MnAg3Au4 (I4/mmm); r²SCAN; saturation magnetization 0.38 T; spin polarization of the density of states at the Fermi level -6 %